Computed values

ScHfGa₆ (P4/mmm), v_Ga⁰ (next to 8 Ga and 4 Sc), pure-element reservoirs, 32-atom supercell by r²SCAN (remark: doubtful) → formation energy 0.56 eV
La₂Zn₇Ag (Amm2) by SOGGA → density of states within about 0.4 eV of the Fermi level 0.631 states/eV per atom
La5Cu2Bi (I4/mcm), Y substituting for La (12-fold site), 1 in 20 by LDA (remark: doubtful: the cells may differ in a second way, such as a distortion that only some of them made, so their differences needn't come from the stated change) → density of states within about 0.4 eV of the Fermi level 1.125 states/eV per atom
4H-ZnS (P63mc), Ni substituting for Zn (site 2 of 2), 1 in 16 by r2SCAN+rVV10 → net spin moment of the cell 2 μB, largest spin moment on one atom 1.369 μB
WMo3SSe7 (Pm), Sb substituting for Mo (site 1 of 3), 1 in 12 by HSE06 (remark: doubtful: it includes the strain energy of another functional's geometry) → substitution energy 5.04 eV
Sn₈Si₇C (P1), v_Sn⁰ (site 2 of 8), pure-element reservoirs, 32-atom supercell by HSE06 (remark: doubtful: it includes the strain energy of another functional's geometry) → formation energy 1.99 eV
MgSc₂SnO₆, (10-10) film, thickness ≈ 9 Å, indices referred to the ordered cell by HSE06 → ionization energy 6.17 eV
Mo₂WVSe₅Te₃ (Pm) by r2SCAN+D3(BJ) → formation energy -0.53 eV per atom
HfCu₈In₃ (P1), v_In⁰ (next to 12 Cu, 3 Hf and 1 In), pure-element reservoirs, 36-atom supercell by HSE06 (remark: doubtful: it includes the strain energy of another functional's geometry) → formation energy 1.43 eV
Y₂Ni₃ZnGa₄ (P4̄m2), Ni_Y⁰, pure-element reservoirs, 30-atom supercell by r²SCAN → formation energy 4.03 eV
Ta₅S₈, Nb_Ta (site 1 of 3) in a sheet, 1/10 substitution by vdW-DF2 → work function 6.12 eV
Mo5Ge3C (P63/mcm), Re substituting for Mo (8-fold site), 1 in 20 by r²SCAN → lattice constant a 7.411 Å, lattice constant c 5.296 Å, mean distance from the doped site to its 8 nearest neighbours 2.616 Å, change in volume per atom -0.235 %